Computed values

Formula & Space group & Theory & Result \\
\hline
orthorhombic Rh5 Si4 Sr2 & Fmmm, No. 69 & DFT-r2SCAN & electrons per atom (filled shells, Rh 4d) 8.5; band centre from the Fermi level (filled shells, Rh 4d) -3.16 eV; electrons per atom (filled shells, Si 3p) 2.8; band centre from the Fermi level (filled shells, Si 3p) -3.94 eV \\
monoclinic Cu1 Ga2 O12 Se4 & P2₁/c, No. 14 & r2SCAN+rVV10 & formation energy -1.18 eV per atom \\
monoclinic Cu1 La1 Mg1 Se3 & P2₁/m, No. 11 & DFT-r2SCAN & electrons per atom (filled shells, La 5d) 1.8; electrons per atom (filled shells, La 4f) 0.2; band centre from the valence band top (filled shells, La 4f) -1.86 eV; electrons per atom (filled shells, Cu 3d) 9.7; band centre from the valence band top (filled shells, Cu 3d) -2.15 eV; electrons per atom (filled shells, Se 4p) 4.9 \\
orthorhombic La1 O8 Pu2 U1 & Pmmm, No. 47 & DFT-r2SCAN & calculated band gap 0.00 eV \\